Calculated properties

PET-OMAD-S (machine-learned potential) run on Ba2AuCu (R3m), -1.2% uniaxial strain along [1-100] finished: lowest optical phonon at the zone centre (negative if imaginary) = 48.03 cm⁻¹
r²SCAN run on Sr₂LaNi (P4mm) finished: density of states within about 0.2 eV of the Fermi level = 1.003 states/eV per atom, mean Fermi velocity = 2.568 10⁵ m/s, Drude plasma energy (mean over directions) = 2.776 eV, Drude plasma energy (in the basal plane) = 2.754 eV, Drude plasma energy (along c) = 2.819 eV, resistivity times mean free path, ρλ (mean over directions) = 21.52 10⁻¹⁶ Ω m²